Calculated properties

According to r²SCAN, Tm3Ni7B2 (space group P63/mmc) has a states at the Fermi level of 0.46 per eV per atom.
At the r²SCAN level, MgCu$_{2}$Ga$_{4}$ (space group C2/m) shows a states at the Fermi level of 0.29 per eV per atom.
According to r²SCAN, TaIrB (space group Pmma) has a states at the Fermi level of 0.33 per eV per atom.
According to r²SCAN, Sc3AgAu2 (space group P-3m1) has a states at the Fermi level of 0.64 per eV per atom.
According to r²SCAN, CaMg$_{4}$Sn$_{3}$ (space group P4/mmm) has a states at the Fermi level of 0.17 per eV per atom.
According to r²SCAN, Ca3InH2 (space group Cmcm) has a states at the Fermi level of 0.38 per eV per atom.
According to r²SCAN, TbFe2Al10 (space group Cmcm, #63) has a states at the Fermi level of 0.28 per eV per atom.
According to r²SCAN, Co$_{4}$CuGa$_{11}$ (space group P2/m) has a states at the Fermi level of 0.29 per eV per atom.
At the r²SCAN level, BaSr$_{2}$F$_{8}$ (space group Immm) shows a states at the Fermi level of 0.63 per eV per atom.
At the r²SCAN level, W$_{4}$Rh$_{5}$Cu (space group Pmmm) shows a states at the Fermi level of 0.60 per eV per atom.
At the r²SCAN level, Zn$_{4}$Ga$_{3}$Al (space group C2/m) shows a states at the Fermi level of 0.28 per eV per atom.
According to r²SCAN, BaNiHfS$_{3}$ (space group Cmcm) has a states at the Fermi level of 0.089 per eV per atom.